First-principles data

crystal	space group	method	result
C₁₆H₁₄BrNO₄	#4	r²SCAN+rVV10	C–H nearest-neighbor distance 1.08 Å; C–O nearest-neighbor distance 1.21 Å; shortest C–C bond length 1.33 Å; C–N nearest-neighbor distance 1.36 Å; C–Br nearest-neighbor distance 1.88 Å
KMgCoCl6	P312	r²SCAN+U+rVV10	Co–Cl nearest-neighbor distance 2.27 Å; Mg–Cl nearest-neighbor distance 2.47 Å; K–Cl nearest-neighbor distance 3.07 Å
Cl8 Cu2 Mn1 Rb1	#2	r²SCAN+U+rVV10	Cu–Cl nearest-neighbor distance 2.29 Å; Mn–Cl nearest-neighbor distance 2.30 Å; Rb–Cl nearest-neighbor distance 3.34 Å
Ba1 Li2 O7 P2	#15	r²SCAN	P–O nearest-neighbor distance 1.52 Å; Li–O nearest-neighbor distance 1.94 Å; Ba–O nearest-neighbor distance 2.69 Å